crystal; symmetry; case; theory; remark; ordinary weak-field Hall coefficient at 295 K (negative if electron-like) (field along a) [×10⁻¹⁰ m³/C]; ordinary weak-field Hall coefficient at 295 K (negative if electron-like) (field along c) [×10⁻¹⁰ m³/C]; ordinary weak-field Hall coefficient at 295 K (negative if electron-like) (averaged over directions) [×10⁻¹⁰ m³/C]
tetragonal LuRu₂Si₂; I4/mmm; after r2SCAN structural relaxation; r2SCAN + Boltzmann transport with a constant relaxation time; this method missed its lab check on Hall coefficients for a constant mean free path; 2.11; 1.07; 1.76
hexagonal ZrRhGa; P6̄2m; after r2SCAN structural relaxation; HSE06 + Boltzmann transport with a constant relaxation time; "the same calculation in r2SCAN missed its lab check on Hall coefficients for a constant mean free path; so anisotropic that a polycrystal's value can lie far from the mean"; -1.60; 6.65; 1.15